Experimentally, PbI2 (hexagonal, P-3m1) has a band gap of 2.3 eV (300 K, direct). rev-vdW-DF2 gives lead iodide (PbI2) (Cmce, #64) a calculated band gap Eg of 2.16 eV.